Computed values

| Formula | Space group | Method | Result | experiment |
|---|---|---|---|---|
| Cu8In6Sn6Bi3Sb | Pm | r2SCAN | ρ_calc 8.180 g/cm³; mean distance to the closest neighbouring atom 2.745 Å; lattice parameter a 7.785 Å; lattice parameter b 4.487 Å; c 15.65 Å; conventional unit cell angle β 99.39 deg | - |
| Sr4YPt4 | C2/m | r2SCAN | ρ_calc 8.104 g/cm³; mean distance to the closest neighbouring atom 2.944 Å; lattice parameter a 11.50 Å; lattice parameter b 4.142 Å; c 10.96 Å; conventional unit cell angle β 106.9 deg | - |
| CdSr2Ca2O5 | Cm | r2SCAN | ρ_calc 4.943 g/cm³; mean distance to the closest neighbouring atom 2.404 Å; lattice parameter a 11.57 Å; lattice parameter b 3.489 Å; c 8.533 Å; conventional unit cell angle β 119.1 deg | - |
| Cr12SnSi3 | Fm-3 | r2SCAN | ρ_calc 7.267 g/cm³; lattice parameter a 9.109 Å; Si–neighbour distance averaged over the 12 closest atoms 2.516 Å; Sn–neighbour distance averaged over the 12 closest atoms 2.641 Å | - |
| Cs2Fe2IBr5 | Cm | PBEsol | ρ_calc 4.270 g/cm³; mean distance to the closest neighbouring atom 2.657 Å; lattice parameter a 12.42 Å; lattice parameter b 9.441 Å; c 6.012 Å; conventional unit cell angle β 94.07 deg | - |
| Mo3W3Si2 | R32 | r2SCAN | ρ_calc 12.65 g/cm³; mean distance to the closest neighbouring atom 2.520 Å; lattice parameter a 6.928 Å; c 8.484 Å; Mo–neighbour distance averaged over the 14 closest atoms 2.847 Å; W–neighbour distance averaged over the 14 closest atoms 2.846 Å | - |
| SrCaAuAsO6 | Cm | HSE06 | ρ_calc 6.485 g/cm³; mean distance to the closest neighbouring atom 1.957 Å; lattice parameter a 10.49 Å; lattice parameter b 5.236 Å; c 4.998 Å; conventional unit cell angle β 112.4 deg | - |
| TaNbCo4Ga2 | P4/mmm | PBEsol | ρ_calc 10.62 g/cm³; mean distance to the closest neighbouring atom 2.543 Å; Ta–neighbour distance averaged over the 8 closest atoms 2.542 Å; Nb–neighbour distance averaged over the 8 closest atoms 2.548 Å | - |
| Cs3Bi3S3TeSe2 | Cm | HSE06 | ρ_calc 5.802 g/cm³; mean distance to the closest neighbouring atom 2.987 Å; lattice parameter a 7.465 Å; lattice parameter b 12.99 Å; c 8.688 Å; conventional unit cell angle β 107.0 deg | - |
| BaLaSr2Zn | Cmcm | r2SCAN | ρ_calc 3.908 g/cm³; mean distance to the closest neighbouring atom 3.576 Å; lattice parameter a 5.700 Å; lattice parameter b 27.24 Å; c 5.658 Å; Ba–neighbour distance averaged over the 13 closest atoms 3.889 Å | - |
| Ag2GeS3 | Cc | r2SCAN | ρ_calc 4.801 g/cm³; mean distance to the closest neighbouring atom 2.308 Å; lattice parameter a 6.730 Å; lattice parameter b 12.36 Å; c 6.636 Å; conventional unit cell angle β 105.5 deg | Ag2GeS3 (orthorhombic, Cmc21): density 4.828 g/cm³ (calculated from lattice parameters, X-ray) |
| CsRbNa2Cd2O4 | C2 | PBEsol | ρ_calc 4.986 g/cm³; mean distance to the closest neighbouring atom 2.396 Å; lattice parameter a 7.335 Å; lattice parameter b 10.20 Å; c 6.127 Å; conventional unit cell angle β 126.5 deg | - |